Calculated properties

## low-density non-crystalline InGaZnO4 (mass density 5.24 g/cm³), Zn atom (bonded to 4 O at 1.85 to 2.10 Å), sample 4, generated by quenching, no defect introduced
r²SCAN with semicore states results
remark: such values missed their lab check; a learned potential made the glass
⁶⁷Zn quadrupole coupling constant (C_Q): 29.5 MHz

## reaction Ru(CH2CHCH2)2(cod)* + O* → Ru(CH2CHCH2)2* + cyclo[CH(O)CH2CH2CHCHCH2CH2CH]* on Ru(0001), cod: 1,5-cyclooctadiene
harmonic transition-state theory on rev-vdW-DF2 results
remark: this method missed its lab check on barriers; only an estimate, as no saddle converged
lg(kf/s⁻¹) at 200 °C, site-normalised, unit coverages: -6.0
lg(kf/s⁻¹) at 300 °C, site-normalised, unit coverages: -2.3
lg(kf/s⁻¹) at 400 °C, site-normalised, unit coverages: 0.4
lg(k_rev/s⁻¹) at 300 °C, site-normalised, unit coverages: -17.3